* Ba<sub>2</sub>GeSe<sub>4</sub> (space group P2<sub>1</sub>/m, #11), (001)-oriented surface, Ba termination above Se, from the bulk band edges: r²SCAN+rVV10 ionization energy 4.21 eV
* C7H7NO5U (space group P-1), (001) surface, ending in 2 H over H, from the bulk band edges: r²SCAN+rVV10 ionization energy 6.00 eV